Simulation summary

At the HSE06 on r2SCAN geometries level, an O atom (bonded to 4 Zn; 3.19 Å from the defect) at interstitial H (charge +1; as a hydroxyl; nearest metals Zn at 2.3 Å, Zn at 2.3 Å, Zn at 2.5 Å, Zn at 2.6 Å and Zn at 2.6 Å) in amorphous Ga-Zn mixed oxide with a molar Ga-to-Zn ratio of 1:5 (remark: such values missed their lab check; a learned potential made the glass) shows a ¹⁷O quadrupolar coupling constant C_Q of 2.92 MHz. At the LAK on r2SCAN geometries level, an O atom (bonded to 2 Ga and 2 Zn; 2.52 Å from the defect) at an O vacancy with one H 3.9 Å away (charge -1; as H on metal; the missing O was bonded to 1 Ga and 3 Zn; the metals nearest to the vacant site are Zn at 1.5 Å, Zn at 1.6 Å, Zn at 1.8 Å, Zn at 2.0 Å and Zn at 3.3 Å) in amorphous Ga-Zn mixed oxide with a molar Ga-to-Zn ratio of 1:2 (remark: such values missed their lab check; a learned potential made the glass; metals trap two of the electrons, and in HSE06 such forms are almost never as stable as charge +1) shows a ¹⁷O quadrupolar coupling constant C_Q of -2.69 MHz. At the r2SCAN level, an O atom (bonded to 1 In, 2 Ga and 1 Zn; 4.00 Å from the defect) at an O vacancy holding two H (charge +2; as one H on metal and a hydroxyl; the missing O was bonded to 3 In and 1 Zn; nearest metals In at 2.2 Å, In at 2.4 Å, Zn at 2.5 Å, In at 3.1 Å and In at 3.2 Å) in amorphous In-Ga-Zn oxide (In:Ga:Zn = 1:3:6) (remark: such values missed their lab check; a learned potential made the glass) shows a ¹⁷O quadrupolar coupling constant C_Q of -1.30 MHz and an asymmetry parameter η of the electric field gradient tensor of 0.60. At the HSE06 on r2SCAN geometries level, an O atom (bonded to 1 In and 2 Ga; 3.24 Å from the defect) at an O vacancy holding two H (charge 0; as two H on metals; the missing O was bonded to 3 Ga; nearest metals Ga at 1.9 Å, Ga at 1.9 Å, Ga at 2.1 Å, Ga at 3.1 Å and Ga at 3.6 Å) in amorphous In-Ga mixed oxide with a molar In-to-Ga ratio of 1:5 (remark: such values missed their lab check; a learned potential made the glass) shows a ¹⁷O quadrupolar coupling constant C_Q of 5.72 MHz. At the r2SCAN level, an O atom (bonded to 2 In and 1 Ga; 2.79 Å from the defect) at an O vacancy (charge 0; the missing O was bonded to 2 In and 1 Ga; nearest metals Ga at 1.5 Å, In at 1.9 Å, In at 2.4 Å, In at 3.2 Å and Ga at 3.3 Å) in amorphous In-Ga mixed oxide with a molar In-to-Ga ratio of 2:1 (remark: such values missed their lab check; a learned potential made the glass) shows a ¹⁷O quadrupolar coupling constant C_Q of 5.30 MHz and an asymmetry parameter η of the electric field gradient tensor of 0.58. According to r2SCAN, an O atom (bonded to 1 Ga and 3 Zn; 3.91 Å from the defect) at two interstitial H from a split H2 (charge 0; as one H on metal and a hydroxyl; the metals nearest to either H are Zn at 1.7 Å, Zn at 1.8 Å, Zn at 2.2 Å, In at 2.6 Å and In at 2.8 Å) in amorphous mixed oxide of indium, gallium and zinc in the atomic proportions 2:1:3 (remark: such values missed their lab check; a learned potential made the glass) has a ¹⁷O quadrupolar coupling constant C_Q of -1.51 MHz and an asymmetry parameter η of the electric field gradient tensor of 0.21. According to LAK on r2SCAN geometries, an O atom (bonded to 3 In and 1 Zn; 3.92 Å from the defect) at interstitial H (charge +1; as a hydroxyl; nearest metals Zn at 2.2 Å, In at 2.6 Å, In at 2.7 Å, In at 2.7 Å and In at 2.9 Å) in amorphous In-Zn oxide (In:Zn = 1:1) (remark: such values missed their lab check; a learned potential made the glass) has a ¹⁷O quadrupolar coupling constant C_Q of -1.66 MHz. According to r2SCAN, an O atom (bonded to 1 In and 2 Ga; 3.11 Å from the defect) at an O vacancy (charge +2; the missing O was bonded to 1 In and 2 Ga; nearest metals Ga at 2.2 Å, Ga at 2.3 Å, In at 2.5 Å, Ga at 2.8 Å and Ga at 3.6 Å) in amorphous In-Ga mixed oxide with a molar In-to-Ga ratio of 1:1 (remark: such values missed their lab check; a learned potential made the glass) has a ¹⁷O quadrupolar coupling constant C_Q of 4.11 MHz and an asymmetry parameter η of the electric field gradient tensor of 0.43.